Simulation summary

At the HSE06 on r2SCAN geometries level, an O atom (bonded to 1 Ga and 2 Zn; to 1 In, 1 Ga and 2 Zn without the defect; 2.64 Å from the defect) at interstitial H (charge -1; as a hydroxyl; nearest metals Zn at 2.3 Å, Zn at 2.5 Å, In at 2.6 Å, In at 2.6 Å and Ga at 3.0 Å) in a-InGaZnO4 (cooling rate 3 K/ps) (remark: such values missed their lab check; a learned potential made the glass; it may ionize in a larger cell; metals trap two of the electrons, and in HSE06 such forms are almost never as stable as charge +1) shows a ¹⁷O quadrupole coupling constant (C_Q) of -3.85 MHz.